Simulation summary

Cu8 Pt1 (I4/mmm, tetragonal), (001) face, film 7.3 angstroms in thickness by mBEEF (remark: doubtful) -> density of states within about 0.2 eV of the Fermi level 0.342 states/eV per atom
D1a WNi4, (101) face, film 11.9 angstroms in thickness by LDA -> density of states within about 0.2 eV of the Fermi level 0.903 states/eV per atom
Ir1 Pt8 (I4/mmm, tetragonal), (110) face, film 17.6 angstroms in thickness by r²SCAN+SOC -> density of states within about 0.2 eV of the Fermi level 1.521 states/eV per atom
TaSe2 (P-6m2), sheet, 1 layer by rVV10 -> density of states within about 0.2 eV of the Fermi level 0.860 states/eV per atom
Al1 Pt1 Sr2 (R3m, rhombohedral) by PBEsol -> density of states within about 0.2 eV of the Fermi level 0.827 states/eV per atom, mean Fermi velocity 4.082 10⁵ m/s
Ag1 Cu1 (P4/nmm, tetragonal) by PBEsol -> density of states within about 0.2 eV of the Fermi level 0.296 states/eV per atom
Se4 Ta1 W1 (Pmma, orthorhombic), sheet, 2 layers thick by r2SCAN -> density of states within about 0.2 eV of the Fermi level 0.467 states/eV per atom
V2TiMoO8 (Cmm2), (100) surface, 9.7 Å film by r²SCAN+rVV10 -> density of states within about 0.2 eV of the Fermi level 0.238 states/eV per atom, spin polarisation near the Fermi level 98.53 %, largest spin moment on one atom 1.617 μB
Co2 Pt1, (110) film, thickness ≈ 7 Å, indexed as {100} in the underlying cubic cell, Rh substituted for the outermost Co by LDA -> density of states within about 0.2 eV of the Fermi level 1.520 states/eV per atom, spin polarisation near the Fermi level -13.95 %, largest spin moment on one atom 1.815 μB
WP2 (Cmc21), (100) surface, 9.5 Å film by rev-vdW-DF2 -> density of states within about 0.2 eV of the Fermi level 0.605 states/eV per atom
Ag1 Au1 Cu1 In1 (P3m1, trigonal), (11-20) face, film 7.5 angstroms in thickness by SOGGA -> density of states within about 0.2 eV of the Fermi level 0.359 states/eV per atom
In1 Sc2 Zr1 (I4/mmm, tetragonal), (100) face, film 8.8 angstroms in thickness by PBEsol -> density of states within about 0.2 eV of the Fermi level 1.679 states/eV per atom
Pt5 Ru1 (P4/mmm, tetragonal), (110) face, film 7.7 angstroms in thickness by PBEsol -> density of states within about 0.2 eV of the Fermi level 1.393 states/eV per atom
ScZrIrAg (F-43m), (110) surface, 7.0 Å film by PBEsol -> density of states within about 0.2 eV of the Fermi level 0.747 states/eV per atom
NiCuZnAl (P4mm), (110) surface, 6.1 Å film by r²SCAN-L (remark: doubtful) -> density of states within about 0.2 eV of the Fermi level 0.387 states/eV per atom
Ga1 Se1 Zr1 (P4/nmm, tetragonal), (100) face, film 5.5 angstroms in thickness by r2SCAN -> density of states within about 0.2 eV of the Fermi level 0.453 states/eV per atom
rutile WO2, (101) face, film 7.1 angstroms in thickness by r²SCAN+SOC -> density of states within about 0.2 eV of the Fermi level 0.281 states/eV per atom
Ce1 Co1 Ge1 H1, (100) film, approx. thickness 10 Å, Y instead of the outermost Ce by r2SCAN -> density of states within about 0.2 eV of the Fermi level 0.542 states/eV per atom
Ga2 In1 Sb3 (C2221, orthorhombic), (110) face, film 12.0 angstroms in thickness by r²SCAN-L -> density of states within about 0.2 eV of the Fermi level 0.403 states/eV per atom
Al2 Au1 Zr1 (Cmcm, orthorhombic), (010) face, film 15.3 angstroms in thickness by HISS -> density of states within about 0.2 eV of the Fermi level 0.424 states/eV per atom
Co1 Pd1 (R-3m, rhombohedral), (0001) face, film 8.4 angstroms in thickness by HSE12s (remark: doubtful: the cells may be in different spin or electronic states, so their differences needn't come from the stated change) -> density of states within about 0.2 eV of the Fermi level 0.231 states/eV per atom, spin polarisation near the Fermi level -9.13 %, largest spin moment on one atom 2.421 μB
Ag5 La4 Sr1, (110) film, approx. thickness 8 Å, Au instead of the outermost Ag by BEEF-vdW -> density of states within about 0.2 eV of the Fermi level 1.038 states/eV per atom
V1 W1 (Imma, orthorhombic), (001) face, film 8.7 angstroms in thickness by r2SCAN -> density of states within about 0.2 eV of the Fermi level 0.849 states/eV per atom
BaRhIn2, (001) film, about 8 Å thick, with Ga for the outermost In by r2SCAN -> density of states within about 0.2 eV of the Fermi level 0.317 states/eV per atom
Ga2 Ni4 Sr1 Y2 (C2/m, monoclinic), (010) face, film 4.1 angstroms in thickness by HSE06 -> density of states within about 0.2 eV of the Fermi level 0.383 states/eV per atom
SrMgPdAg (R3m) by r2SCAN -> density of states within about 0.2 eV of the Fermi level 0.375 states/eV per atom, mean Fermi velocity 7.433 10⁵ m/s
FePt2 (I4/mmm) by rVV10 -> density of states within about 0.2 eV of the Fermi level 0.814 states/eV per atom, mean Fermi velocity 4.674 10⁵ m/s, spin polarisation near the Fermi level -13.18 %, largest spin moment on one atom 2.875 μB
Mg1 Sc3 Zn1, (010) film, t_film ≈ 10 Å, surface ∥ parent {001}_tet, Lu replacing the outermost Sc by HSE06 -> density of states within about 0.2 eV of the Fermi level 0.529 states/eV per atom
Ca3 N3 W1 (P63/m, hexagonal), (0001) face, film 10.0 angstroms in thickness by r2SCAN (remark: doubtful) -> density of states within about 0.2 eV of the Fermi level 0.357 states/eV per atom
Al1 Si1 Ta1 (P3212, trigonal) by HSEsol -> density of states within about 0.2 eV of the Fermi level 0.319 states/eV per atom
Si6 Ti1 V2 (C222, orthorhombic), (001) face, film 6.4 angstroms in thickness by HSE06 -> density of states within about 0.2 eV of the Fermi level 0.211 states/eV per atom, spin polarisation near the Fermi level -26.45 %, largest spin moment on one atom 1.749 μB
Au2 Ba1 Bi1 Sb1 (P4/nmm, tetragonal) by LDA -> density of states within about 0.2 eV of the Fermi level 0.388 states/eV per atom